Simulation summary

Calculations on Mg3Pd4Al [I4/mmm, no. 139] with PET-MAD-S 1.6 (machine-learned potential) yield a heat of formation of -0.79 eV atom⁻¹.
With GGA-PBEsol, we obtain for Sc5Mn4Cu [P4/mmm, no. 123] a heat of formation of 0.05 eV atom⁻¹.
Calculations on Zr2Ti2IrCu [P4/mmm, no. 123] with r²SCAN yield a heat of formation of -0.43 eV atom⁻¹.
With MACE-MPA-0 (machine-learned potential), we obtain for LuScGa2O6 [P-3] a heat of formation of -2.91 eV atom⁻¹.
Calculations on Ti2Mn4Al3 [P-3m1] with SCAN (remark: doubtful: it includes the strain energy of another functional's geometry) yield a heat of formation of -0.30 eV atom⁻¹.
With r²SCAN, we obtain for Ga4Al3N7 [R3m, no. 160] a heat of formation of -0.71 eV atom⁻¹.
Calculations on ordered In0.5Al0.5Te [I4/mcm, no. 140] (I4/mcm starting geometry) with DFT-LDA yield a heat of formation of -0.35 eV atom⁻¹.
Calculations on Lu3NiGa2Zn3 [P-62m, no. 189] with PET-OMat-S (machine-learned potential) yield a heat of formation of -0.50 eV atom⁻¹.
With PET-MAD-S 1.6 (machine-learned potential), we obtain for LaPtAuCd2 [P4/nmm, no. 129] a heat of formation of -0.62 eV atom⁻¹.
With r²SCAN, we obtain for NaSbO3 [Cmcm, no. 63] a heat of formation of -1.80 eV atom⁻¹.
Calculations on VMo3B4 [Cmc21, no. 36] (ordered Cmc21 structure with 50% unlike-atom pairs) with r2SCAN+SOC (remark: doubtful: it includes the strain energy of another functional's geometry) yield a heat of formation of -0.60 eV atom⁻¹.
With PET-MAD-S 1.6 (machine-learned potential), we obtain for CdPbSeTe [P4/nmm, no. 129] a heat of formation of -0.51 eV atom⁻¹.
Calculations on NiAuIn4 [P4/mmm, no. 123] with GGA-PBEsol yield a heat of formation of -0.20 eV atom⁻¹.
With SevenNet-0 (machine-learned potential), we obtain for CaCu3Si2 [P63/mmc, no. 194] a heat of formation of -0.29 eV atom⁻¹.
With PET-MAD-S 1.6 (machine-learned potential), we obtain for In4NPSb2 [R3m, no. 160] a heat of formation of 0.01 eV atom⁻¹.
Calculations on Zn3Sn3Se4Te2 [C2/m, no. 12] with r²SCAN yield a heat of formation of -0.28 eV atom⁻¹.